{"formula": "AlF overlayer on Ir(100)", "case": "slab cell with a surface area of 1.19 nm²", "xc": "harmonic free energies on optB88-vdW//rev-vdW-DF2", "remark": "not checked against measurements; rough, and ignores reactions; a lower bound, as no denser layer was counted", "equilibrium coverage (200 °C, under 10 Pa of AlF) [per nm²]": 13.4, "equilibrium coverage (300 °C, under 10 Pa of AlF) [per nm²]": 13.4, "equilibrium coverage (400 °C, under 10 Pa of AlF) [per nm²]": 13.4}